DFT results

Heusler Ga2IrLi
functional: BLYP
density of states within about 0.2 eV of the Fermi level: 0.440 states/eV per atom
mean Fermi velocity: 7.299 10⁵ m/s

ordered Ga0.5Al0.5Sb (space group P-4m2, No. 115), -1% biaxial strain in the (001) plane
functional: DFT (PBE)
lattice constant a: 4.363 Å
lattice constant c: 6.262 Å
density: 4.740 g/cm³
mean distance to the nearest neighbour: 2.684 Å
shortest distance from Al to its first shell of neighbours: 2.686 Å
longest distance from Al to its first shell of neighbours: 2.686 Å

Fe2AsBr (space group P-6m2, No. 187)
functional: DFT (PBE)
magnetic moment: 1.03 μB per atom

ordered Ge0.25Si0.75 (space group P-4m2, No. 115), -1% biaxial strain in the (100) plane
functional: HSE06@PBE
theoretical band gap: 0.86 eV

Ga3P2As (space group Imm2, No. 44)
functional: DFT (PBEsol)
bulk modulus: 79 GPa

PtAs2 (space group Pa-3)
functional: DFT (PBE)
theoretical band gap: 0.24 eV
expt.: band gap = 0.5 eV (polycrystal, thermal gap, approximate, sintered sample, resistivity vs temperature)

CsCl-type CoSi (space group Pm-3m)
functional: rSCAN
magnetic moment: 0.44 μB per atom

PbSi4C3Ge2 (space group P3m1, No. 156)
functional: GFN1-xTB (tight binding)
volume: 16.1 Å³ per atom

ordered In0.5Al0.5P (space group P-4m2, No. 115), +0.8% uniaxial strain along [001]
functional: PET-OMat-S+D3(BJ) (machine-learned potential)
volume: 22.7 Å³ per atom

ScGa3O6 (space group Cm, No. 8), -3.6% biaxial strain in the (001) plane
functional: DFT (PBEsol)
hole mass (harmonic mean over directions): 2.829 m_e
energy relative to the unstrained cell: 26.83 meV/atom
mean in-plane stress, positive in tension: -9.707 GPa

ordered AlP0.5As0.5 (space group R3m, No. 160), -1.2% biaxial strain in the (0001) plane
functional: DFT (PBE)
energy relative to the unstrained cell: 3.443 meV/atom
mean in-plane stress, positive in tension: -2.101 GPa

NiCdCu3Se4 (space group P-43m, No. 215)
functional: DFT (PBE)
remark: doubtful
density: 5.773 g/cm³
mean distance to the nearest neighbour: 2.424 Å
lattice constant a: 5.798 Å
mean distance from the Cu site to its 4 nearest neighbours: 2.463 Å

CuPt-ordered Ga2AsSb (space group R3m)
functional: PBE+D3(BJ)
formation energy: -0.17 eV per atom

NaZrS2 (space group R3m)
functional: DFT (r2SCAN)
density of states within about 0.2 eV of the Fermi level: 0.400 states/eV per atom
mean Fermi velocity: 4.976 10⁵ m/s

In2Pt (space group Fm-3m, No. 225)
functional: DFT (PBEsol)
density of states within about 0.2 eV of the Fermi level: 0.384 states/eV per atom
mean Fermi velocity: 11.27 10⁵ m/s
shear modulus (Hill average): 30.43 GPa
Young's modulus (Hill average): 83.50 GPa
elastic constant C11: 146.0 GPa
elastic constant C12: 89.98 GPa

Li2PbMgP2O8 (space group P-3), -1.6% uniaxial strain along [11-20]
functional: DFT (PBE)
volume: 11.1 Å³ per atom

V2NdSrO5 (space group P4/mmm, No. 123)
functional: PET-OMat-S (machine-learned potential)
shear modulus (Hill average): 52.86 GPa
Young's modulus (Hill average): 140.3 GPa
elastic constant C11: 224.8 GPa
elastic constant C12: 162.6 GPa
elastic constant C13: 75.87 GPa
elastic constant C33: 179.2 GPa

Pd5Zr (space group F-43m, No. 216)
functional: rSCAN
density of states within about 0.2 eV of the Fermi level: 0.689 states/eV per atom

VSiC2 (space group P3m1, No. 156), spins alternating (0001) planes
functional: DFT (PBE)
volume: 11.1 Å³ per atom

HgCuAgI4 (space group P222, No. 16)
functional: optB88-vdW+U
theoretical smallest direct gap: 0.835 eV

CdCs2Se2O6 (space group R-3m, No. 166), +1.5% biaxial strain in the (10-10) plane
functional: DFT (LDA)
energy relative to the unstrained cell: 1.718 meV/atom
mean in-plane stress, positive in tension: 1.193 GPa

Cd2Sn2SeTe3 (space group Pm, No. 6), on the lattice of Sn2Ge2SeTe3
functional: rev-vdW-DF2
mean distance to the nearest neighbour: 2.938 Å
mean distance from the Cd site to its 3 nearest neighbours: 3.010 Å

ZnTe (space group F-43m), -3% biaxial strain in the (110) plane
functional: bond-order (force field)
energy relative to the unstrained cell: 13.91 meV/atom
mean in-plane stress, positive in tension: -2.625 GPa

NbNF (space group Cmmm, No. 65)
functional: DFT (PBE)
density of states within about 0.2 eV of the Fermi level: 0.512 states/eV per atom

Sn2GeSeTe2 (space group P3m1)
functional: DFT (r2SCAN)
lattice constant a: 4.301 Å
lattice constant c: 11.10 Å
density: 6.015 g/cm³
mean distance to the nearest neighbour: 2.909 Å

BiBr (space group C2/m), on the lattice of BiI
functional: DFT (LDA)
remark: doubtful: the gap is so narrow that the bands may be inverted
electron effective mass: 0.12 electron masses

ScInO3 (space group R3c, No. 161)
functional: revPBE
electron effective mass: 0.40 electron masses

PbSi2 (space group P3m1, No. 156)
functional: DFT (LDA)
elastic constant C33: 136.9 GPa
elastic constant C44: 37.40 GPa

ordered In0.5Ga0.5N (space group P3m1, No. 156)
functional: DFT (PBEsol)
lattice constant a: 3.357 Å
lattice constant c: 5.504 Å
density: 6.573 g/cm³
mean distance to the nearest neighbour: 1.995 Å

GaCoRe2 (space group Fm-3m, No. 225)
functional: DFT (PBE)
density of states within about 0.2 eV of the Fermi level: 1.347 states/eV per atom
spin polarisation near the Fermi level: -47.49 %
largest spin moment on one atom: 0.898 μB

beta-germanium(IV) nitride, +1.2% biaxial strain in the (0001) plane
functional: HSE06@PBE
theoretical band gap: 3.14 eV

Zr2BaCaO6 (space group Amm2, No. 38)
functional: SevenNet-l3i5 (machine-learned potential)
energy relative to the P4/mmm structure: -36.99 meV/atom